crystal & symmetry & theory & D(EF) [per eV per atom] \\
\hline
Hf4MoIr3 & I4/mmm & DFT (r2SCAN) & 0.34 \\
Hf2RhPt & Pmc21 & DFT (r2SCAN) & 0.75 \\
Cu2HgSnTe2Se2 & Fmm2 & r²SCAN+rVV10 & 0.041 \\
MgSn2Bi & P21/m & r²SCAN+rVV10 & 0.34 \\
Ca2YAg3 & P4/mmm & DFT (r2SCAN) & 0.70 \\
Fe2MnGa & I4/mmm & DFT (r2SCAN) & 0.95 \\
Rh4Zn2GaGe & P4/mmm & DFT (r2SCAN) & 0.17 \\
La2Cu3Ag & Fmmm & DFT (r2SCAN) & 0.59 \\
LaY2Pd4Ga2 & C2/m & DFT (r2SCAN) & 0.64 \\
Mg2Pt2Al3 & C2/m & DFT (r2SCAN) & 0.24 \\
Y3MgIn & Cmcm & DFT (r2SCAN) & 0.60 \\
SrCo2Al9 & I41/amd & DFT (r2SCAN) & 0.45 \\
PtAu5 & C2/m & DFT (r2SCAN) & 0.31 \\
CsCl-type GdAl & - & DFT (r2SCAN) & 0.20 \\
BaAu7Ge2 & Cmmm & DFT (r2SCAN) & 0.27 \\
Ir6Zn5Si & Immm & DFT (r2SCAN) & 0.30 \\